{"formula": "matlockite-type BiBrO", "xc": "GW (G0W0 from LDA)", "theoretical minimum direct band gap [eV]": 3.643, "experiment": "smallest direct gap = 3.0 eV (293 K, optical absorption)"}
{"formula": "Mn3Si2V3", "sg": "Pm", "xc": "DFT-PBEsol", "mean density of states in a window of roughly ±0.2 eV centred on E_F [states/eV per atom]": 0.852}